First-principles data

1. Be2LiSiGe [P4/nmm, #129], (001)-plane biaxial strain: -1.5%: MACE-MPA-0 (machine-learned potential) strain energy E_s 2.392 meV per atom, mean in-plane stress σ_∥ (positive = tensile) -1.830 GPa
2. NaScF4 [R-3m, #166], under uniaxial strain of +0.8% in the [0001] direction: GGA-PBEsol strain energy E_s 0.069 meV per atom, uniaxial stress (+ tensile, − compressive) 0.464 GPa
3. Ag3Cu2In [P-6m2], +3% biaxial strain in the (0001) plane, other dimensions held: PET-OMat-S (machine-learned potential) strain energy E_s 15.68 meV per atom, mean in-plane stress σ_∥ (positive = tensile) 4.458 GPa
4. trigonal tellurium, under uniaxial strain of +1.2% in the [0001] direction: r2SCAN+rVV10 strain energy E_s 0.715 meV per atom, uniaxial stress (+ tensile, − compressive) 0.570 GPa
5. GaIn3Se3S, sheet, both in-plane lattice constants changed by -1.2%: MACE-MPA-0 (machine-learned potential) strain energy E_s 2.462 meV per atom, average in-plane stress σ_2D (+ tensile, − compressive) -0.979 N/m
6. 1T-hafnium diselenide [P-3m1, #164], (0001)-plane biaxial strain: +3%: MACE-MPA-0+D3(BJ) (machine-learned potential) strain energy E_s 15.99 meV per atom, mean in-plane stress σ_∥ (positive = tensile) 3.394 GPa
7. A15 V3Si [Pm-3n], -1% biaxial strain in the (111) plane: PET-OMat-S (machine-learned potential) strain energy E_s 2.674 meV per atom, mean in-plane stress σ_∥ (positive = tensile) -3.352 GPa
8. BiInO3 [R32], +2.25% shear strain between [1-100] and [11-20]: PET-OMat-S (machine-learned potential) strain energy E_s 1.164 meV per atom, shearing stress (τ) 1.102 GPa
9. Al3P2As [P3m1, #156], under uniaxial strain of -0.5% in the [0001] direction: SevenNet-l3i5+D3(BJ) (machine-learned potential) strain energy E_s 0.213 meV per atom, uniaxial stress (+ tensile, − compressive) -0.656 GPa
10. VTiHf2O8 [P2, #3], under uniaxial strain of -2.4% in the [010] direction: MACE-MPA-0 (machine-learned potential) strain energy E_s 3.500 meV per atom, uniaxial stress (+ tensile, − compressive) -3.521 GPa
11. hexagonal-diamond Ge [P63/mmc], +1.2% shear strain between [11-20] and [0001]: AM05 strain energy E_s 0.431 meV per atom, shearing stress (τ) 0.466 GPa
12. Al3In2Sc2N7 [R3m, #160], ε_biax = +3% in the (0001) plane, all other strains zero: SevenNet-0 (machine-learned potential) strain energy E_s 25.16 meV per atom, mean in-plane stress σ_∥ (positive = tensile) 12.05 GPa
13. Al4GaP5 [Cm, #8], (001)-plane biaxial strain: +1%: GFN1-xTB (tight binding) strain energy E_s 1.551 meV per atom, mean in-plane stress σ_∥ (positive = tensile) 1.157 GPa
14. BaSrTi2O6 (BST50) [P4/mmm, #123], under uniaxial strain of +3% in the [001] direction: PET-OMat-S (machine-learned potential) strain energy E_s 7.651 meV per atom, uniaxial stress (+ tensile, − compressive) 6.198 GPa
15. WMoN2 [Pmm2], +3% biaxial strain in the (010) plane: GGA-PBEsol (remark: doubtful: it includes the strain energy of another functional's geometry) strain energy E_s 58.82 meV per atom
16. 8H-SiC [P63mc], +1.5% uniaxial strain along [11-20], other dimensions held: GGA-PBE strain energy E_s 3.457 meV per atom, uniaxial stress (+ tensile, − compressive) 6.937 GPa